gas-phase ligand exchange between TaCl5 and SiH2I2 to form TaCl4I and SiH2ClI
functional: PW6B95-D3(BJ)//ωB97X-D3(BJ)
remark: not checked against measurements
reaction enthalpy ΔH_r (298 K): -1.6 kJ mol⁻¹

gas-phase reaction MoOBr4 → MoBr4 + O
functional: CCSD(T)//PBE0-D3(BJ)
remark: not checked against measurements
heat of reaction, ΔH, at 298 K: 449.2 kJ mol⁻¹

gas-phase reaction Cu(acac)2 → Cu(acac)(CH3) + CH3C(O)CHCO, acac: acetylacetonate
functional: ωB97M-V//PBE0-D3(BJ) in PySCF
remark: not checked against measurements
heat of reaction, ΔH, at 298 K: 262.7 kJ mol⁻¹

the gas-phase reaction BCl2(NHiPr) → BCl2(NH2) + propene
functional: CCSD(T)//PBE0-D3(BJ)
remark: not checked against measurements
ΔrH(298 K): 74.8 kJ mol⁻¹

homogeneous gas reaction Si2H6 + SiH2 → Si3H8 (bond insertion)
functional: r2SCAN-D4//ωB97X-D3(BJ)
reaction enthalpy ΔH_r (298 K): -256.5 kJ mol⁻¹

gas-phase reaction SiCl3(CH2CH2CH3) + Si(OH)(OSiH3)3 → SiCl2(OH)(CH2CH2CH3) + SiCl(OSiH3)3, second reactant: a molecular model of a lone silanol; surface modeled: silica
functional: r2SCAN-D4//ωB97X-D3(BJ)
remark: not checked against measurements
reaction enthalpy ΔH_r (298 K): -3.7 kJ mol⁻¹

the gas-phase reaction WO(OiPr)4 → W(O)H(OiPr)3 + Me2CO
functional: r2SCAN-D4//PBE0-D3(BJ)
remark: not checked against measurements
ΔrH(298 K): 153.4 kJ mol⁻¹

gas-phase reaction Si(CH3)3(OCH(CH2N(CH3)2)(CH3)) → Si(CH3)3(OCH(CH2NCH3)(CH3)) + CH3
functional: r2SCAN+rVV10//PBE0-D3(BJ)
remark: not checked against measurements
heat of reaction, ΔH, at 298 K: 286.7 kJ mol⁻¹

gas-phase reaction Al(CH3CH(CH2)CH3)2(acac) → Al(CH3CH(CH2)CH3)2 + acac, acac: acetylacetonate
functional: optB88-vdW//PBE0-D3(BJ)
remark: not checked against measurements
heat of reaction, ΔH, at 298 K: 556.7 kJ mol⁻¹

gas-phase reaction RhCp(C2H4)2 + NH3 → Rh(NH2)(C2H4)2 + CpH
functional: ωB97M(2)//PBE0-D3(BJ)
remark: not checked against measurements
ΔrH(298 K): 233.4 kJ mol⁻¹

homogeneous gas reaction MoCl4 + SiCl2 → Mo(SiCl3)Cl3 (bond insertion)
functional: PBE0-D3(BJ)//ωB97X-D3(BJ)
remark: the same calculation in ωB97M-V missed its lab check on transition metals' reaction enthalpies
reaction enthalpy ΔH_r (298 K): -173.5 kJ mol⁻¹

gas-phase reaction Ti(CH3CH(CH3)O)4 → Ti(CH3CH(CH2)O)(CH3CH(CH3)O)2 + CH3CH(CH3)OH
functional: optB88-vdW//PBE0-D3(BJ)
remark: not checked against measurements
heat of reaction, ΔH, at 298 K: 227.0 kJ mol⁻¹